DFT results

compound; space group; method; incompressibility [GPa]
RbTlLiMnH6; P3m1; r2SCAN meta-GGA; 20
Ru5Ni2Al7; P4/mmm; HSE06 hybrid DFT; 205
Cs3AlGa2Bi3H3; R3; DFT-LDA; 28
CsHgTlCl6; P312; MACE-MPA-0 (machine-learned potential); 8
TaCrAlC; P63mc; DFT (PBEsol); 197
GaAl3AsP2Bi; Cm; r2SCAN meta-GGA; 71
Pd3Sn4; R-3m; SevenNet-0 (machine-learned potential); 84
Ba3Au3Ag2; Cmcm; MACE-MPA-0 (machine-learned potential); 27
BaLa5Sb6; C2/m; MACE-MPA-0 (machine-learned potential); 45
ordered MgIn0.8Al0.2; P4/mmm; PET-OMat-S (machine-learned potential); 40
Mg3Ir2Ag; P4/mmm; DFT (PBEsol); 118
AgHg2AlSe4; I-42m; PET-OMat-S (machine-learned potential); 46